Task: estimate the DFT (r2SCAN) result for rhombohedral Lu₃Se₂SF₃ (No. 155).
Answer: density 8.441 g/cm³, mean distance to the nearest neighbour 2.465 Å, lattice constant a 6.730 Å, lattice constant c 11.62 Å and mean distance from the Lu site to its 3 nearest neighbours 2.243 Å

Task: estimate the HISS result for tetragonal CaRh₂Zn₂B (calcium rhodium zinc boride) (No. 123).
Answer: elastic constant C33 184.3 GPa, elastic constant C44 45.78 GPa, Poisson's ratio (Hill average) 0.252, longitudinal speed of sound in a polycrystal 5.678 km/s, transverse speed of sound in a polycrystal 3.272 km/s and elastic Debye temperature 431.4 K

Experimentally, NbCo2Al (Fm-3m) has a saturation moment per atom of 0.338 μB (at 4.2 or 5 K).
Q: What does HSE03 give for Heusler NbCo2Al (Fm-3m)?
A: The magnetic moment is 0.52 μB/atom.

Experimentally, unstrained SrRuO3 (GdFeO3-type orthorhombic perovskite, Pnma) has a saturation moment per atom of 0.32 μB (approximate).
Task: estimate the r2SCAN+SOC result for tetragonal perovskite SrRuO₃ (No. 140) (ε_biax = -1% in the (110) plane).
Answer: magnetic moment 0.40 μB/atom